## gaseous dicobalt octacarbonyl (Co2(CO)8), C atom (bonded to O and 2 Co; one of 8 alike), isolated molecule
r2SCAN on r2SCAN+rVV10 geometries results
Bader effective charge of carbon in the ground state: 0.87 e
q_Bader(C) with the core hole (hole charge included): 0.24 e
initial-state C 1s CLS range over like atoms (max − min): 0.22 eV

## a-TiO₂ (4.1 OH/nm²), reaction [C4H9S]* + HfCl4 → Cl* + [C4H9S]HfCl3 at a full inhibitor layer of butanethiol (bound by BuSH + OH* → C4H9S* + H2O; 2.7 per nm²), 1.46 nm² periodic slab, gas held at 10 Pa
transition-state theory on HSE06-D3(BJ)//r2SCAN+rVV10 results
remark: not checked against measurements; in the adsorbed product the ligand only bridges to the surface; no saddle was found; one patch of a glass that a learned potential made; the product can fall back, so it assumes a further step that takes 1 s; the products lie above the transition state; with estimated vibrations
log10 of the site-normalised net rate (s⁻¹) at 150 °C, parallel reactions not considered: -9.3
log10 of the site-normalised net rate (s⁻¹) at 250 °C, parallel reactions not considered: -7.1
log10 of the site-normalised net rate (s⁻¹) at 350 °C, parallel reactions not considered: -3.0

## a-In–Ga–Zn–O with cation ratio In:Ga:Zn = 1:1:4, O atom (bonded to 1 Ga and 3 Zn; 3.60 Å from the defect) at interstitial H (charge -1; as a hydroxyl; nearest metals Zn at 2.4 Å, Zn at 2.5 Å, Ga at 2.5 Å, Ga at 2.8 Å and In at 3.2 Å)
HSE06 on r2SCAN geometries results
remark: such values missed their lab check; a learned potential made the glass; it may ionize in a larger cell; metals trap two of the electrons, and in HSE06 such forms are almost never as stable as charge +1; includes a lasting rearrangement of the glass
¹⁷O QCC (C_Q): -2.32 MHz

## gaseous Mo(CO)(PF3), name: carbonyl(trifluorophosphine)molybdenum
ωB97X-D3(BJ) results
remark: a ground state's spin is unsure
Mo–C distance: 1.909 angstrom
Mo–P distance: 2.202 angstrom
C-Mo-P bond angle: 79 deg

## the gas-phase reaction AlMeCl2 + HF → AlMeFCl + HCl
ωB97M-V//PBE0-D3(BJ) results
heat of reaction at 298 K (ΔH, negative if exothermic): -24.5 kJ/mol
ΔGr at 298 K and 1 bar: -28 kJ/mol
ΔGr at 500 K and 1 bar: -30 kJ/mol
ΔGr at 700 K and 1 bar: -32 kJ/mol

## CH₂NH₂ adsorbate on Mo(111)
optB88-vdW//rev-vdW-DF2 results
remark: the same calculation in rev-vdW-DF2 missed its lab check
formation energy relative to CH₄(g), NH₃(g) and H₂(g): 0.05 eV

## amorphous InGaZnO₄ generated with a cooling rate of 270 K/ps, O atom (bonded to 1 In and 2 Ga at 1.87 to 2.27 Å), sample 2, generated by quenching, no defect introduced
HSE06 on r2SCAN geometries results
remark: such values missed their lab check; a learned potential made the glass
¹⁷O QCC (C_Q): 3.69 MHz

## (314) twin boundary in MoSi₂ with the C11b structure
RPBE results
remark: not checked against measurements
grain boundary formation energy: 1.888 J/m²

## dissociative (e,2e) ionization of gas-phase FeF(CO)₄ to CO⁺ and neutral FeF(CO)₃
r2SCAN-D4//ωB97X-D3(BJ) results
remark: not checked against measurements; a ground state's spin is unsure
minimum energy thermochemically required for the reaction at 0 K: 15.08 eV

## the gas-phase reaction SeCl(NEt2) → SeCl + NEt2
a collision-limit estimate on ωB97M(2)//PBE0-D3(BJ) results
remark: not checked against measurements
upper-limit estimate of log10(k∞ / s⁻¹) at T = 200 °C: -7.4
upper-limit estimate of log10(k∞ / s⁻¹) at T = 300 °C: -2.8
upper-limit estimate of log10(k∞ / s⁻¹) at T = 400 °C: 0.4

## gas-phase reaction SiCl3CH3 → SiCl2CH2 + HCl
CCSD(T)//PBE0-D3(BJ) results
remark: the same calculation in ωB97M-V missed its lab check on main-group barriers
activation enthalpy at 298 K (one step): 345.1 kJ/mol

## silicon–hydrogen bond scission in Si(OH)₃-H on reaction with OH⁻ under aqueous conditions, microsolvated by 3 extra waters, 1 mol/L etchant, associative route
r2SCAN-D4/SMD//B3LYP-D4 results
remark: this method missed its lab check
ΔG(separated reactants → reactant complex) at 25 °C: -14.6 kJ/mol
free energy of the Si–O bond-forming transition state TS1 relative to the isolated reactants at 25 °C: 31.6 kJ/mol
relative free energy ΔG of the adduct IM1 at 25 °C (separated reactants taken as zero): 10.8 kJ/mol
free energy of the second transition state (Si–H bond breaking) relative to the isolated reactants at 25 °C: 36.3 kJ/mol
ΔG(IM2) relative to isolated reactants (bond cleaved, new group on central atom, T = 25 °C): -10.3 kJ/mol
relative Gibbs energy of the third transition state (hydrogen transfer, 25 °C, separated reactants = 0): -10.7 kJ/mol

## SiH₃F adsorbate on the Co/Si-terminated CoSi(100) facet
r2SCAN+rVV10//rev-vdW-DF2 results
remark: the same calculation in rev-vdW-DF2 missed its lab check on binding energies; some starts fell apart, so it may be short-lived; the slab's lower magnetic state isn't used
adsorption Gibbs free energy ΔG_ads(T, p) at T = 200 °C and p = 10 Pa, harmonic approximation: -0.21 eV
adsorption Gibbs free energy ΔG_ads(T, p) at T = 300 °C and p = 10 Pa, harmonic approximation: 0.02 eV
adsorption Gibbs free energy ΔG_ads(T, p) at T = 400 °C and p = 10 Pa, harmonic approximation: 0.25 eV

## RhAl(111)-Rh (CsCl prototype), flat clean surface, primitive surface unit cell
DFT (r2SCAN) results
remark: not checked against measurements
share of reflected electrons that change band: 0.05

## clean Ru(0001), tris(tert-butoxy)(hydroxy)silane adsorbed, 1.01 nm² periodic slab model
transition-state theory on r2SCAN+rVV10 results
remark: crowded by its periodic images
molecular desorption activation energy from the local Arrhenius slope at 250 °C: 1.73 eV
log10 of the prefactor of molecular desorption in s⁻¹ at 250 °C: 18.3
lg(k_des/s⁻¹), molecular desorption, T = 150 °C: -2.4
lg(k_des/s⁻¹), molecular desorption, T = 250 °C: 1.6
lg(k_des/s⁻¹), molecular desorption, T = 350 °C: 4.3
lg(k_des/s⁻¹), molecular desorption, T = 450 °C: 6.2

## Si–O bond cleavage in Si(OSiH₃)F₂-OSiH₃ (a cluster model of SiO₂) by aqueous F⁻ in the presence of NH₄⁺, 3 extra explicit H2O, [preassociated etchant] = 1 M, associative mechanism
PBE0-D3(BJ)/SMD//B3LYP-D4 results
remark: this method missed its lab check
ΔG(separated reactants → reactant complex) at 25 °C: 23.2 kJ/mol
relative free energy ΔG of the adduct IM1 at 25 °C (separated reactants taken as zero): 0.7 kJ/mol
Gibbs free energy change ΔG on going from the separated reactants to the second TS (Si–O bond formation) at 25 °C: 31.9 kJ/mol
Gibbs free energy of the second intermediate (adduct) relative to the separated reactants at 25 °C: 20.2 kJ/mol
free energy at 25 °C of the third activated complex (3 hydrogen transfers) with the separated reactants taken as zero: 48.9 kJ/mol
Gibbs energy ΔG at 25 °C of the third intermediate (an adduct) referenced to infinitely separated reactants: 41.2 kJ/mol